Calculated properties

PBEsol run on Ge2HfPTi2Zr3 (Amm2, no. 38) finished: volume = 17.6 Å³/atom
HSE06 run on YRuGa5 (P4/mmm), Ag substituting for Ru, 1 in 4 finished: substitution energy = 1.72 eV
PET-OMat-S (machine-learned potential) run on In2Ir (Fm-3m, no. 225), neutral interstitial indium (In_i), Ir-rich environment, 24 atoms per supercell finished: defect formation energy = 1.37 eV
LDA run on Ge3Pd2SiTi4 (Amm2, no. 38) finished: energy of formation = -0.73 eV/atom
r²SCAN run on Al2C3InN3Si3 (P31m, no. 157) finished: density = 4.145 g/cm³, mean distance to the nearest neighbour = 1.863 Å, lattice constant a = 5.449 Å, lattice constant c = 5.159 Å, mean distance from Al to its 4 nearest neighbours = 1.910 Å, mean distance from In to its 4 nearest neighbours = 2.160 Å
PBEsol run on FeTaTi2 (P4/mmm, no. 123) finished: lowest optical phonon at the zone centre (negative if imaginary) = 146.9 cm⁻¹
r²SCAN run on Sr3Pt (P6322) (remark: doubtful: the average over energy may be far from the value at the Fermi level itself, and can even change the other way) finished: density of states within about 0.4 eV of the Fermi level = 0.626 states/eV per atom
BLYP run on MnIr4 (I4/m), (001) surface, 7.6 Å film (remark: not the ground state) finished: density of states within about 0.2 eV of the Fermi level = 1.291 states/eV per atom, spin polarisation near the Fermi level = 10.24 %, largest spin moment on one atom = 3.862 μB
r²SCAN run on BrF3PdRb2 (Amm2, no. 38), neutral missing rubidium atom (VRb), supercell of 28 atoms finished: net spin moment of the cell = 1 μB, largest spin moment on one atom = 0.158 μB
HSE06 run on B4WY (Pbam, no. 55), yttrium-site strontium (SrY), 1 of 8 replaced finished: calculated widest gap near the Fermi level = 0.229 eV, calculated gap between filled and empty levels = 0.000 eV
HISS run on O5PRh (C2/c, no. 15), neutral interstitial phosphorus (P_i), supercell of 28 atoms finished: net spin moment of the cell = 1 μB, largest spin moment on one atom = 0.908 μB
r²SCAN run on AuIn, (001) slab, thickness: approx. 13 Å finished: work function = 4.43 eV
HSE06 run on I6KRbSr2 (R3, no. 146), neutral argon at an interstitial site (Ar_i), 30-atom cell, chemical potentials of the pure elements (remark: doubtful: it includes the strain energy of another functional's geometry) finished: defect formation energy = 0.40 eV
HSE06 run on CuSc2Se4 (I41/amd, no. 141), selenium-site bromine (BrSe), 1 of 16 replaced finished: density of states within about 0.4 eV of the Fermi level = 0.332 states/eV per atom
rev-vdW-DF2 run on Ni3O8Pt (P-3m1, no. 164) (remark: doubtful) finished: mean electron mass = 0.97 m_e
PBEsol run on PdPtSe2Te2(010) surface (Pc, no. 7), 6.5 Å thick finished: ionization energy = 4.95 eV